Calculated properties

Calculations on the (0 1 0) facet of monoclinic AgOF in C2/m (4.8 Å slab) with DFT-LDA (remark: doubtful: it includes the strain energy of another functional's geometry) yield a γ_surf of 0.3 J m⁻².
With PBEsol+DMFT, we obtain for the (100) surface of LaScTiIr2 in I-4m2 (4.3 Å film) a theoretical Eg of 0.0 eV.
Calculations on the (1 1 0) facet of L10 PdCd (4.2 Å slab) with mBEEF yield an electronic DOS in a window of about ±0.2 eV centered on the Fermi energy of 0.358 states/eV per atom.
Calculations on a neutral Va_Ti center (site 2 of 5) in tetragonal Ti₁₂PtIn₃ in P4/mmm (32-atom supercell) with SG4 yield an electronic DOS in a window of about ±0.4 eV centered on the Fermi energy of 1.359 states/eV per atom.
Calculations on the (100) surface of In4AlAs2Sb3 in Imm2 (8.9 Å film) with N12-SX yield an ionization potential (IP) of 4.8 eV.
With SevenNet-l3i5 (machine-learned potential), we obtain for orthorhombic Pd₄CrCu₁₁ in Amm2 (short dopant–dopant distance) a pair association energy (negative favors association) of 0.054 eV.
With r2SCAN+D3(BJ), we obtain for a Sn_Zr center in monoclinic zirconium trisulphide in P2₁/m (1-in-8 replacement) a substitution energy of 5.1 eV.
Calculations on a neutral Nb interstitial in Sr3Nb2O7 in I4/mmm (24-atom cell) with BEEF-vdW yield an electronic DOS in a window of about ±0.4 eV centered on the Fermi energy of 0.433 states/eV per atom.
With SevenNet-0 (machine-learned potential), we obtain for rhombohedral CoIr₇Ge₈ in R3 a highest zone-center phonon frequency of the computed cell of 295.8 cm⁻¹ and a ΔH_mix relative to CoGe (P213) and IrGe (P213) of -23.78 meV/atom.
Calculations on monoclinic ordered MoS₁.₂₅Se₀.₅Te₀.₂₅ in Pm with PET-MAD-S 1.6+D3(BJ) (machine-learned potential) yield an isotropic shear modulus μ (Hill approximation) of 28.92 GPa, an E_Hill of 70.61 GPa and a Poisson's ratio (Hill) of 0.221.
With r2SCAN meta-GGA, we obtain for monoclinic Pd₁₁SiIn₄ in Cm (short dopant–dopant distance) a minimum Si–Si separation of 3.402 Å.
Calculations on a P_Se center (site 4 of 4) in orthorhombic Mo₃ReSe₈ in Imm2 (1-in-16 replacement) with DFT-LDA yield an electronic DOS in a window of about ±0.4 eV centered on the Fermi energy of 0.213 states/eV per atom.